With DFT-PBE, we obtain for orthorhombic silicon(IV) oxide [Pnma] (remark: doubtful: it includes the strain energy of another functional's geometry) a ΔE vs. anatase of -44.88 meV/atom.

Calculations on brookite titanium(IV) oxide with DFT-PBE yield a ΔE vs. anatase of 14.98 meV/atom.